r2SCANh run on rhombohedral LaLu3O6 (R-3) finished: magnetic moment = 0.0 μB per atom
r2SCAN run on orthorhombic Ba2CaZr2O7 (Cmc2_1) finished: magnetic moment = 0.0 μB per atom